crystal, symmetry, system, theory, result
B2Br3I3, Pm, at 4 GPa, rev-vdW-DF2, calculated VBM–CBM gap 2.2 eV
Nb6AgHg3, Amm2, -, PBEsol, "electronic density of states near the Fermi level (within about 0.2 eV) 0.585 states/eV per atom; shear modulus (VRH average) 49.03 GPa; Young's modulus (Voigt–Reuss–Hill average) 131.9 GPa; Poisson's ratio (Hill) 0.345; longitudinal acoustic velocity (polycrystalline average) 4.242 km/s; speed of sound (shear waves, polycrystal) 2.062 km/s"